Calculated properties

compound, symmetry, functional, atomic volume [Å³/atom]
ZnCd2Hg3S3Te3, "Cm, No. 8", Stillinger-Weber (force field), 28